According to DFT-r2SCAN, the neutral Ag self-interstitial (Ag_i) in Ag-Sn compound Ag7Sn (Fm-3m) (tin-rich, 32 atoms/cell) has a ΔEf of 2.91 eV.